Calculated properties

formula & space group & case & method & formation enthalpy [eV/atom] \\
\hline
Zr$_{5}$C$_{4}$N & R$\bar{3}$m & - & r²SCAN & -1.2 \\
CuMg$_{4}$O$_{5}$ & C2/m & - & r²SCAN & -2.5 \\
KLiSnTe$_{2}$ & C2/m & - & r2SCAN+rVV10 & -0.8 \\
Ti$_{0.5}$V$_{1.5}$AlC & P6$_{3}$/mmc & disordered solid solution & r²SCAN & -0.6 \\
Co$_{0.75}$Mn$_{0.25}$Si & P2$_{1}$3 & disordered solid solution & r²SCAN & -0.4 \\
ThOBr & R-3m & - & r2SCAN+rVV10 & -3.0 \\
Ni$_{2.25}$Cu$_{0.75}$Pt & Pm$\bar{3}$m & disordered solid solution & r²SCAN & -0.1 \\
Y$_{2}$NBr$_{2}$Cl & C2/m & - & r2SCAN+rVV10 & -2.3 \\
Cu$_{0.25}$Ag$_{0.75}$InTe$_{2}$ & I$\bar{4}$2d & disordered solid solution & r2SCAN+rVV10 & -0.3 \\
BaSrZnAs$_{2}$ & Cmc2$_{1}$ & - & r2SCAN+rVV10 & -1.2 \\
stannite Cu$_{2}$ZnSiTe$_{4}$ & - & - & r2SCAN+rVV10 & -0.2 \\
Nb$_{0.5}$Zr$_{0.5}$B$_{2}$ & P6/mmm & disordered solid solution & r²SCAN & -0.9 \\
CuGa$_{3}$P$_{2}$Se$_{2}$ & P$\bar{4}$m2 & - & r²SCAN & -0.5 \\
Y1.792La0.208O3 & Ia-3 & random alloy & r²SCAN & -3.8 \\
Sc$_{2}$S$_{2.25}$Se$_{0.75}$ & Fddd & disordered solid solution & r²SCAN & -2.1 \\
La$_{2}$Sn$_{0.2}$Zr$_{1.8}$O$_{7}$ & Fd$\bar{3}$m & disordered solid solution & r²SCAN & -3.7 \\
Ni$_{0.625}$Mg$_{0.375}$TiO$_{3}$ & R$\bar{3}$ & disordered solid solution & r2SCAN+U & -2.8 \\
Ni$_{2.25}$Fe$_{0.75}$Ge & Pm$\bar{3}$m & disordered solid solution & r²SCAN & -0.2 \\
Sr$_{3}$WO$_{6}$ & C2/m & - & r²SCAN & -3.0 \\
CuCoF6 & P-1 & - & r2SCAN+U & -1.9 \\
Sc$_{5}$Si$_{2.25}$Ga$_{0.75}$ & P6$_{3}$/mcm & disordered solid solution & r²SCAN & -0.8 \\
Ca$_{2}$N & R$\bar{3}$m & - & r2SCAN+rVV10 & -0.9 \\
Ge$_{0.938}$Pb$_{0.062}$Se & Pnma & disordered solid solution & r2SCAN+rVV10 & -0.2 \\
Ti$_{7}$TaC$_{8}$ & Fm$\bar{3}$m & - & r²SCAN & -1.0 \\